DFT results

* Fr$_{2}$Pd$_{3}$Te$_{4}$ (space group Fmmm), Cs substitutional on Fr, site fraction 1/8: PET-MAD-S 1.6 (machine-learned potential) substitution energy -0.25 eV
* Au$_{2}$SnBi (space group P$\bar{6}$m2), Pb substitutional on Bi, site fraction 1/8: PET-OMat-S (machine-learned potential) substitution energy -0.14 eV
* CaPtF6 (space group R-3), Lu substituting for Ca, 1 in 4: r2SCAN+D3(BJ)-ATM substitution energy -0.78 eV
* GeSbTe$_{3}$, Se substitutional on Sb in a sheet, site fraction 1/8: r2SCAN+SOC (remark: doubtful: it includes the strain energy of another functional's geometry) substitution energy 0.88 eV
* Nb$_{5}$Cu$_{4}$Si$_{4}$ (space group I4/m), Pb substitutional on Si, site fraction 1/12: r2SCAN (remark: doubtful: two programs disagree under PBEsol) substitution energy 3.32 eV
* YTiNbIr2 (space group I-4m2), Au substituting for Ir, 1 in 10: PET-OMat-S (machine-learned potential) substitution energy 1.45 eV
* Sr$_{3}$BeN$_{2}$O (space group P4/mmm), Li substitutional on Be, site fraction 1/4: PBEsol substitution energy 2.58 eV
* Ba2Bi (space group I4/mmm), As substituting for Bi, 1 in 10: MACE-MPA-0 (machine-learned potential) substitution energy -0.02 eV